Simulation summary

Formula, Space group, Case, Theory, Remark, Result
PdRh2Se4, Fd-3m, -, SevenNet-l3i5 (machine-learned potential), -, E_f -0.4 eV per atom
Ni2Ge, P63/mmc, "Ta-on-Ge substitution (TaGe), 8.33% Ta doping", DFT-r2SCAN, -, a 4.005 Å; c 5.026 Å; average nearest-neighbor distance at the 11-coordinate dopant site 2.544 Å; volumetric strain based on volume per atom 1.164 %
Sr3Ag8In3, C2/m, "neutral missing In atom (VIn) (next to 6 Ag and 2 In), 28-site supercell, all Δμ = 0 relative to the elemental phases", DFT-r2SCAN, -, E_form 1.0 eV
ordered InAs0.2Sb0.8, I-4, "(100) facet, 10.2 Å thin film", r²SCAN+D4, "doubtful: the cells may differ in a second way, such as a distortion that only some of them made, so their differences needn't come from the stated change", conduction band minimum below the vacuum level 3.9 eV
orthorhombic NiGe, Pnma, -, DFT (LDA), -, D(E) averaged from about 0.2 eV below to about 0.2 eV above E_F 0.296 states/eV per atom
Ti3Te5, P-1, "neutral missing Ti atom (VTi) (site 4 of 4), Te-rich limit, 32-atom supercell", DFT-HSE06, doubtful: it includes the strain energy of another functional's geometry, E_form 0.2 eV
NbCoAl5, P4/mmm, "neutral missing Al atom (VAl) (11-fold site), 28 atoms per supercell", DFT-r2SCAN, -, average outward movement of the atoms coordinating the defect site -0.044 Å; maximum host-atom displacement Δr_max 0.285 Å
Y3Zr3TaN8, R-3m, "neutral Y antisite on the Zr site (YZr), 30 atoms per supercell", r²SCAN+rVV10, -, D(E) averaged from about 0.4 eV below to about 0.4 eV above E_F 0.134 states/eV per atom